Simulation summary

We ran r²SCAN with spin-orbit coupling on tolovkite (IrSbS) and found that its r²SCAN band gap including spin–orbit coupling is 1.53 eV. We ran r²SCAN+rVV10 on Zr2ICl5 (space group Amm2, orthorhombic) and found that its magnetic moment per atom is 0.00 μ_B/atom.